DFT results

## ordered Ba0.5Sr0.5 (No. 194), neutral Ba vacancy, supercell of 36 atoms, under barium-rich conditions
DFT-LDA results
remark: doubtful: it includes the strain energy of another functional's geometry
E_form: 1.75 eV

## Cu2GaLaSn (No. 129), neutral antisite Cu on the La sublattice, supercell size: 30 atoms, reference: pure elements
HSE06 hybrid DFT results
remark: doubtful: it includes the strain energy of another functional's geometry
E_form: 4.14 eV

## Al2Mo2Ti (No. 127), neutral Al vacancy, supercell size: 30 atoms, reference: pure elements
DFT (PBEsol) results
E_form: 3.00 eV

## N5NbZr4 (No. 166), neutral Zr vacancy (site 2 of 2), supercell size: 30 atoms, reference: pure elements
r2SCAN+SOC results
E_form: 2.91 eV

## AlAs2Ga5N4 (No. 8), neutral As vacancy (next to 2 Al and 2 Ga), supercell size: 36 atoms, reference: pure elements
DFT (PBEsol) results
E_form: 0.04 eV

## S2Se2SnTa (No. 164), neutral Se vacancy, supercell size: 24 atoms, reference: pure elements
r2SCAN+D3(BJ) results
E_form: 2.60 eV

## Ba2GeIrPt (No. 129), neutral Ir vacancy, supercell size: 30 atoms, reference: pure elements
DFT (PBEsol) results
E_form: 1.27 eV

## BiK2Na (No. 194), neutral Bi vacancy, supercell size: 32 atoms, reference: pure elements
r2SCAN meta-GGA results
E_form: 3.26 eV

## SrPd2SiAs (I4mm), neutral Pd interstitial, 25-atom cell, from the pure elements
MACE-MPA-0 (machine-learned potential) results
E_form: 1.27 eV

## IrNi3Sc2 (No. 166), neutral Ir vacancy, supercell size: 24 atoms, reference: pure elements
HSE06 hybrid DFT results
remark: doubtful: it includes the strain energy of another functional's geometry
E_form: 3.41 eV

## MgSSe7Zn7 (No. 8), neutral S self-interstitial, supercell size: 32 atoms, reference: pure elements
DFT (PBEsol) results
E_form: 1.62 eV

## Ga2La2Sn (No. 127), neutral antisite La on the Ga sublattice, supercell size: 30 atoms, reference: pure elements
DFT (PBEsol) results
E_form: 2.11 eV

## Mg4SrZn (No. 51), neutral Zn vacancy, supercell size: 48 atoms, reference: pure elements
r2SCAN meta-GGA results
E_form: 0.89 eV

## TaPd5Zn4 (P4/mmm), neutral Zn vacancy (site 1 of 2), 40-atom cell, from the pure elements
HSE06 hybrid DFT results
remark: doubtful: it includes the strain energy of another functional's geometry
E_form: 1.64 eV

## Hf2Pd3Ag (P4mm), neutral Ag vacancy, 24-atom cell, from the pure elements
HSE06 hybrid DFT results
remark: doubtful: it includes the strain energy of another functional's geometry
E_form: 1.68 eV

## CdPbSe4Sn2 (No. 2), neutral antisite Pb on the Se sublattice (next to 2 Cd, 1 Pb and 3 Sn), supercell size: 32 atoms, reference: pure elements
r2SCAN meta-GGA results
E_form: 2.25 eV

## Cu3Pd5 (No. 65), neutral Pd vacancy (site 3 of 3), supercell of 32 atoms, under palladium-rich conditions
DFT-LDA results
remark: doubtful: it includes the strain energy of another functional's geometry
E_form: 2.01 eV

## CaRh2Y (No. 123), neutral Ca vacancy, supercell size: 32 atoms, reference: pure elements
DFT (PBEsol) results
E_form: 3.31 eV

## Al2As5Ga4P (No. 1), neutral P self-interstitial, supercell size: 24 atoms, reference: pure elements
DFT (PBEsol) results
E_form: 2.68 eV

## GeNiTi (No. 129), neutral Ni vacancy, supercell size: 24 atoms, reference: pure elements
DFT (PBEsol) results
E_form: 1.57 eV

## Hf4N8Nb3Ta (No. 6), neutral Hf vacancy (site 2 of 4), supercell size: 32 atoms, reference: pure elements
HSE06 hybrid DFT results
remark: doubtful: it includes the strain energy of another functional's geometry
E_form: 3.95 eV

## CrMo6N8Ti (No. 2), neutral C at an interstitial site, supercell size: 32 atoms, reference: pure elements
HSE06 hybrid DFT results
remark: doubtful: it includes the strain energy of another functional's geometry
E_form: 3.14 eV

## Au5AgSb (P4/mmm), neutral Au vacancy (10-fold site), 28-atom cell, from the pure elements
TM results
remark: doubtful: it includes the strain energy of another functional's geometry
E_form: 0.83 eV

## Ag2Al4MoNb (No. 25), neutral Al vacancy (site 1 of 4), supercell size: 32 atoms, reference: pure elements
r2SCAN meta-GGA results
E_form: 2.76 eV

## Cu3Pt4Sn (No. 139), neutral Cu vacancy (next to 4 Cu and 8 Pt), supercell size: 32 atoms, reference: pure elements
BEEF-vdW results
remark: doubtful: it includes the strain energy of another functional's geometry
E_form: 0.99 eV

## Ag3AlSn4Sr2 (No. 115), neutral Ag vacancy (5-fold site), supercell size: 30 atoms, reference: pure elements
HSE06 hybrid DFT results
remark: doubtful: it includes the strain energy of another functional's geometry
E_form: 0.64 eV

## In2Ga4P3As3 (P1), neutral As-on-In antisite (next to 2 As and 2 P), 24-atom cell, from the pure elements
DFT-LDA results
remark: doubtful: it includes the strain energy of another functional's geometry
E_form: 1.56 eV

## Pt12ScSn3 (No. 123), neutral H at an interstitial site, supercell size: 32 atoms, reference: pure elements
r2SCAN meta-GGA results
E_form: 0.47 eV

## MoTaW4 (No. 164), neutral antisite Ta on the W sublattice (next to 3 Mo and 5 W), supercell size: 36 atoms, reference: pure elements
r2SCAN+D3(BJ)+SOC results
remark: doubtful: it includes the strain energy of another functional's geometry
E_form: -0.42 eV

## HfMoNiTi (No. 216), neutral Hf vacancy, supercell size: 32 atoms, reference: pure elements
SOGGA results
remark: doubtful: it includes the strain energy of another functional's geometry
E_form: 4.38 eV

## Ga6Ni5 (No. 12), neutral O at an interstitial site, supercell of 33 atoms, under nickel-rich conditions
DFT (PBEsol) results
remark: doubtful: it relaxed to a cell whose proportions differ from the given one's by over 8%
E_form: 0.21 eV

## Ba3MnNb2O9 (No. 164), neutral Nb vacancy, supercell size: 30 atoms, reference: pure elements
WC results
remark: doubtful: it includes the strain energy of another functional's geometry
E_form: 7.08 eV